Simulation summary

| crystal | symmetry | functional | result |
|---|---|---|---|
| GeSiC2 | P3m1 | GFN1-xTB (tight binding) | computed smallest direct gap 3.812 eV |
| Al2PAs | Cm | PET-OMat-S+D3(BJ) (machine-learned potential) | energy of formation -0.5 eV per atom |